formula & functional & remark & thermochemical threshold energy at 0 K [eV] \\
\hline
gas-phase ion-pair formation e⁻ + SeCl(SMe) → Se(SMe)⁺ + Cl⁻ + e⁻ & r2SCAN-D4//ωB97X-D3(BJ) & not checked against measurements & 7.31 \\
the gas-phase dissociative ionization e⁻ + GeMe3(OMe) → GeMe2(OMe) + CH3⁺ + 2 e⁻ & PBE0-D3(BJ)//ωB97X-D3(BJ) & not checked against measurements & 13.30 \\
the gas-phase ion-pair formation e⁻ + AlEtCl2 → AlEtCl⁺ + Cl⁻ + e⁻ & r2SCAN-D4//ωB97X-D3(BJ) & not checked against measurements & 8.41 \\
gas-phase reaction e + MgCl(NH$_{2}$) → NH$_{2}$⁺ + MgCl + 2e & PBE0-D3(BJ)//ωB97X-D3(BJ) & not checked against measurements & 14.43 \\